crystal	case	theory	remark	isotropic ¹³⁹La hyperfine coupling a [MHz]	axial ¹³⁹La hyperfine coupling b (A∥ = a + 2b) [MHz]
A-type La2O3	defect pair of Hf incorporated on the La sublattice and Y incorporated on the La sublattice, charge 0, spin 1/2, about C1 symmetry, nucleus: La with 7 O at 2.37 to 3.14 Å, with the most spin	DFT-HSE06	the isotropic part lacks core polarization	56.1	7.73